Task: estimate the PBEsol result for VAl intermetallic [No. 187].
Answer: heat of formation -0.15 eV/atom

Q: What does TPSS give for the hafnium zirconium sulfide HfZrS4 [No. 7] (remark: doubtful: it includes the strain energy of another functional's geometry)?
A: The heat of formation is -1.50 eV/atom.

Q: What does rSCAN give for the hafnium tungsten nitride Hf3W2N5 [No. 166] (remark: doubtful: it includes the strain energy of another functional's geometry)?
A: The heat of formation is -1.17 eV/atom.

Task: estimate the PBE+D3(BJ) result for SnSSe [No. 186].
Answer: heat of formation -0.20 eV/atom

Q: What does MACE-MPA-0+D3(BJ) (machine-learned potential) give for ZrGeSi2O8 [No. 10]?
A: The heat of formation is -2.70 eV/atom.

Q: What does LDA give for SnGeO4 [No. 65] (remark: doubtful: it includes the strain energy of another functional's geometry)?
A: The heat of formation is -1.97 eV/atom.

Q: What does PET-MAD-S 1.6 (machine-learned potential) give for the lead mercury vanadium phosphide Pb3HgVP4 [No. 215]?
A: The heat of formation is 0.17 eV/atom.

Task: estimate the SevenNet-l3i5 (machine-learned potential) result for Hf2CN [No. 12] (C2/m ordered phase).
Answer: heat of formation -1.45 eV/atom

Q: What does PET-OMAD-S (machine-learned potential) give for In6Al2P7As [P3m1]?
A: The heat of formation is -0.27 eV/atom.

Q: What does MACE-MPA-0 (machine-learned potential) give for the thorium aluminum carbide ThAl2C [No. 166]?
A: The heat of formation is 0.09 eV/atom.

Task: estimate the PBE result for the magnesium tin niobium oxide MgSnNb2O8 [No. 38].
Answer: heat of formation -2.21 eV/atom

Task: estimate the rev-vdW-DF2 result for LaAgAl3 [I4mm].
Answer: heat of formation -0.47 eV/atom

Q: What does PBE give for CsBiSeTe [Pmm2]?
A: The heat of formation is -0.51 eV/atom.

Task: estimate the PBEsol result for Cd2HgS2Se [P3m1].
Answer: heat of formation -0.46 eV/atom

Task: estimate the PBEsol result for the calcium zinc manganese oxide CaZnMnO4 [No. 107].
Answer: heat of formation -1.91 eV/atom

Q: What does PBE give for NaLiNb2O6 [R3]?
A: The heat of formation is -2.57 eV/atom.